formula; system; functional; remark; result
c-boron nitride; C_N–C_N center, charge +1, spin 1/2, about C2v symmetry, nucleus: B with 2 N at 1.51 Å and 2 C at 1.59 Å, 1.59 Å from the atom with the most spin; HSE; in a test radical the isotropic part was over 25% off the all-electron value; "a_iso(¹¹B) -7.81 MHz; dipolar hyperfine coupling T of ¹¹B (A∥ = a_iso + 2T) -2.07 MHz"
4H-silicon carbide; Be_Si–B_C center, 4H polytype, charge 0, spin 1/2, on the hexagonal site of Si and the quasi-cubic site of C, about Cs symmetry, nucleus: B with 3 Si at 1.93 to 1.96 Å, part of the defect and with the most spin; PBEsol on HSE06 geometries; "this charge is never the stable one; probably depends on the cell's size"; "a_iso(¹¹B) 2.27 MHz; dipolar hyperfine coupling T of ¹¹B (A∥ = a_iso + 2T) 8.57 MHz; ¹¹B nuclear quadrupole coupling eQV_zz/h 4.73 MHz; Voronoi spin population of the atom 0.109 electrons"